orthorhombic ordered MoSb0.5P0.5 (Pmn21, No. 31); DFT (PBEsol); B0: 181 GPa
Ni4PdPt3 (I4/mmm); EAM (force field); B0: 209 GPa